DFT results

At the r2SCAN with half a core hole level, an O atom (neighbours Zn at 2.08 Å (which has 4 O), In at 2.11 Å (4 O), In at 2.11 Å (5 O), In at 2.35 Å (6 O); 1.98 Å from the defect) at an O vacancy (charge +2; the missing O was bonded to 2 In and 2 Zn; nearest metals Zn at 2.1 Å, In at 2.3 Å, In at 2.3 Å, Zn at 2.4 Å and Zn at 3.5 Å) in a-InGaZnO (In:Ga:Zn = 2:1:3) (remark: such values missed their lab check; a learned potential made the glass) shows a shift of the onset of the O K-edge absorption (relative to the same atom without the defect) of -0.33 eV and a shift of the centroid of the O K-edge absorption (relative to the same atom without the defect) of 0.01 eV.
At the r2SCAN+rVV10 level, the band of the Al-C stretch of CH3 bonded to Al (mixed with the motion of the slab's own bonds; one mode per cell) at the reacting site after the step AlMe2* → AlMe* + Me* (earlier: AlMe3 monomer dissociates at its bond to Me) on bare amorphous InGaZnO4 (1.2 nm² cell) (remark: one small patch, and a learned potential made the glass; the product may have lower forms) shows a mean length of the stretching bonds of 1.936 Å, a Cartesian force constant between the bond's two atoms (along the bond) of 12.8 eV/Å² and a share of the named motion in the band of 35 %.
According to r²SCAN, an O vacancy near the interface of amorphous Al2O3 on ZnO(11-20) (0.5 Å into the ZnO from interface 1, at a site bonded to 1 Al + 3 Zn) (remark: one site in one model; shallow levels aren't counted) has a stable charge with the Fermi level at the VBM of ZnO of 2 e and a stable charge with the Fermi level at the CBM of ZnO of 0.00 e.
At the RPBE on rescaled r2SCAN geometries level, a freestanding 1.14 nm thick membrane with (110) surface orientation, made of copper [Fm3̄m] (9 atomic layers, with 5.5 F atoms/nm² adsorbed in an ordered layer on the top face, 300 K, current along [001]) (remark: not checked against measurements) shows a ballistic conductance per width of 11.4 G₀/nm, a ballistic conductance per cross-sectional area of 0.756 ×10¹⁵ S/m², a ratio to the bulk's ballistic conductance per area of 0.719, a ratio to the bulk's conductivity (at the same constant relaxation time) of 0.537 and a ratio to the clean film's ballistic conductance (along the same crystal direction) of 0.846.